formula & system & method & remark & Q_Bader(adsorbate), net [e] & ΔE_vac on adsorption [eV] & size of the Hirshfeld-partitioned spin moment on the adsorbed species [Bohr magnetons] \\
\hline
MoCl5 adsorbed on bare MgO(100) & coverage 0.71 per nm², intact & r2SCAN+rVV10 & a bond of the surface opens & -0.66 & 1.35 & 1.04 \\